Calculated properties

crystal & symmetry & case & functional & result \\
\hline
PbPt6Ta & Amm2 & - & PET-OMat-S (machine-learned potential) & G_VRH 47.91 GPa; Young's modulus (Voigt–Reuss–Hill average) 132.2 GPa; maximum zone-centre phonon frequency ω_max of the modelled cell 169.7 cm-1; energy difference ΔE with respect to the P4/mmm ordered configuration 18.90 meV/atom; Voigt-Reuss-Hill Poisson ratio ν_VRH 0.380; polycrystalline P-wave velocity 3.588 km s⁻¹ \\
SnIn3Co2Cu2 & Pmm2 & - & MACE-MPA-0 (machine-learned potential) & G_VRH 25.49 GPa; Young's modulus (Voigt–Reuss–Hill average) 68.94 GPa; Voigt-Reuss-Hill Poisson ratio ν_VRH 0.352; polycrystalline P-wave velocity 3.646 km s⁻¹; S-wave velocity of the polycrystalline material 1.741 km s⁻¹; elastic Debye temperature θD 224.6 K \\
CdCs2F4 & I4/mmm & - & DFT-PBEsol & G_VRH 14.30 GPa; Young's modulus (Voigt–Reuss–Hill average) 38.03 GPa; elastic tensor component C11 69.18 GPa; elastic tensor component C12 19.99 GPa; elastic tensor component C13 23.52 GPa; elastic tensor component C33 62.08 GPa \\
CdAgCuSiSe2Te2 & C2 & - & PET-OMat-S (machine-learned potential) & G_VRH 17.42 GPa; Young's modulus (Voigt–Reuss–Hill average) 46.53 GPa; Voigt-Reuss-Hill Poisson ratio ν_VRH 0.336; polycrystalline P-wave velocity 3.588 km s⁻¹; S-wave velocity of the polycrystalline material 1.784 km s⁻¹; elastic Debye temperature θD 197.5 K \\
CuInSi2O6 & R3 & - & MACE-MPA-0 (machine-learned potential) & G_VRH 68.52 GPa; Young's modulus (Voigt–Reuss–Hill average) 180.6 GPa; elastic tensor component C11 358.8 GPa; elastic tensor component C12 140.4 GPa; elastic tensor component C13 83.27 GPa; elastic tensor component C33 220.4 GPa \\
silicon mononitride & Pnnm & - & MACE-MPA-0 (machine-learned potential) & G_VRH 41.08 GPa; Young's modulus (Voigt–Reuss–Hill average) 106.0 GPa; Voigt-Reuss-Hill Poisson ratio ν_VRH 0.290; polycrystalline P-wave velocity 7.029 km s⁻¹; S-wave velocity of the polycrystalline material 3.821 km s⁻¹; elastic Debye temperature θD 548.0 K \\
Zn2Cd3Se2Te3 & R3m & - & Stillinger-Weber (force field) & G_VRH 23.90 GPa; Young's modulus (Voigt–Reuss–Hill average) 61.93 GPa; elastic tensor component C11 83.49 GPa; elastic tensor component C12 34.06 GPa; elastic tensor component C13 32.57 GPa; elastic tensor component C33 89.85 GPa \\
Ir7Mo & P-6m2 & keeping the MoCo7 lattice & PET-OMat-S (machine-learned potential) & G_VRH 441.9 GPa; Young's modulus (Voigt–Reuss–Hill average) 1168 GPa; elastic tensor component C11 1744 GPa; elastic tensor component C12 811.9 GPa; elastic tensor component C13 693.6 GPa; elastic tensor component C33 1929 GPa \\